Formula, Case, Theory, Remark, A_iso(⁵¹V) [MHz], A_dip(⁵¹V) (A_∥ = A_iso + 2A_dip) [MHz]
sinoite (Si2N2O), "vanadium substitutional on Si, charge -2, spin 3/2, about C1 symmetry, nucleus: V with 1 O at 1.92 Å and 3 N at 2.04 to 2.05 Å, part of the defect and with the most spin", DD-PBE0 on HSE06 geometries, "transition-metal guests' couplings missed their lab check; the orbital term is left out, and may be large", -102, 9.14
argutite (GeO2), "vanadium substitutional on Ge, charge -1, spin 1, about D2h symmetry, nucleus: V with 6 O at 1.97 Å, part of the defect and with the most spin", PBEsol on HSE06 geometries, "transition-metal guests' couplings missed their lab check; the orbital term is left out, and may be large", -104, 34.4